Simulation summary

1. a Ge dangling bond (backed by three Ge) with added H near the interface of GeO2 on Ge(001), 1.5 Å into the Ge from interface 2: r²SCAN (remark: one site in one model; this method missed its lab check) germanium-hydrogen bond length, charge state 0 1.527 Å, ωe of the Ge-H stretch, charge state 0 2118 1/cm, anharmonic germanium-hydrogen stretching wavenumber, charge 0 2049 1/cm, harmonic Ge–D stretching frequency, charge state 0 1508 1/cm, anharmonically corrected Ge-D stretch wavenumber for charge state 0 1473 1/cm